LAK + Landauer transport gives Ti-decorated Σ3 (112)[11̄0] coherent twin boundary of bcc W (substituting for W, 2.71 solute atoms per nm²) (remark: the same calculation in r2SCAN missed its lab check on pure metals' clean boundaries; the solute hardly binds there; the solute's site lies off the boundary plane; may not be converged) a change in specific resistance relative to the clean grain boundary of 0.24 fΩ m², a resistance-area product of 1.35 fΩ m², a mean electron reflectivity of 49.6 % and an areal Landauer conductance of 0.3685 ×10¹⁵ S/m².